DFT results

## orthorhombic ReNaKH9 [Pnma]
r²SCAN results
distance to the next valence band: 0.00 eV

## monoclinic In3Ni2Mg4 [C2/m]
r²SCAN results
shear modulus: 32.4 GPa
Young's modulus: 83.3 GPa
Poisson ratio: 0.29
density: 5.41 g/cm³
hydrostatic bulk modulus: 62.6 GPa
universal anisotropy index: 1.0

## Sr2Au7Sb [P-4m2]
HSE results
calculated band gap: 0.0 eV

## rhombohedral Cr8Ta3Ti [R3m]
r²SCAN results
electrons per atom (filled shells, Ti 3d): 2.8
band centre from the Fermi level (filled shells, Ti 3d): -1.82 eV
electrons per atom (filled shells, Ta 5d): 3.9
band centre from the Fermi level (filled shells, Ta 5d): -2.41 eV
electrons per atom (filled shells, Cr 3d): 5.2
band centre from the Fermi level (filled shells, Cr 3d): -2.16 eV

## monoclinic AgY2LiTe4 [P2/m]
r2SCAN+rVV10 shifted to the HSE06 gap results
refractive index at 589 nm (perpendicular to the bc plane): 3.24
refractive index at 589 nm (along b): 3.49
refractive index at 589 nm (along c): 3.49

## monoclinic Ti5Cs2O11 [C2/m]
r2SCAN+SOC results
valence spin splitting: 0.00 meV
valence spin splitting coefficient α: 0.00 eV Å
conduction spin splitting: 0.00 meV
conduction spin splitting coefficient α: 0.00 eV Å

## NiAs-type TiAs [P63/mmc]
r²SCAN results
states at the Fermi level per eV per atom of its element (Ti 3d): 1.47
states at the Fermi level per eV per atom of its element (As 4s): 0.003
states at the Fermi level per eV per atom of its element (As 4p): 0.049

## orthorhombic Au6La5Ca [Immm]
r²SCAN results
width of hyperbolic range: 0.00 eV
mean interband ε2 from 800 to 2500 nm: 27

## tetragonal GaSc2YC [P4/mmm]
r²SCAN results
mean Bader basin volume (Y): 15.8 Å³
mean Bader basin volume (Sc): 12.5 Å³
mean Bader basin volume (Ga): 38.6 Å³
mean Bader basin volume (C): 18.2 Å³

## rhombohedral GaZn2PdSc4 [R-3m]
r²SCAN results
states at the Fermi level per eV per atom of its element (Sc 3d): 0.80
states at the Fermi level per eV per atom of its element (Pd 4d): 0.18
states at the Fermi level per eV per atom of its element (Zn 3d): 0.014
states at the Fermi level per eV per atom of its element (Ga 4s): 0.007
states at the Fermi level per eV per atom of its element (Ga 4p): 0.25

## monoclinic Pu3Ba4NaO12 [C2/m]
r²SCAN results
net moment: 0.0 μB per atom

## NaPuWO4(SeO4) [I-4]
r²SCAN results
electron mass (in the ab plane): 1.9 m_e
electron mass (along c): 10 m_e